tetragonal VPbO$_{3}$ | Boltzmann equation in the hybrid HSE06 (remark: without scattering by spins) | max-to-min anisotropy ratio of the phonon thermal conductivity at 300 K from HSE06 BTE calculations: 1.90 | lattice thermal conductivity along the least conductive direction at 300 K (BTE, HSE06): 6.82 W m-1 K-1 | direction-averaged lattice thermal conductivity κ$_{lat}$ at 300 K from the HSE06 phonon BTE: 10.92 W m-1 K-1 | isotropically averaged κ$_{ph}$ for 50 nm grains at 300 K at the HSE06 level: 4.9 W m-1 K-1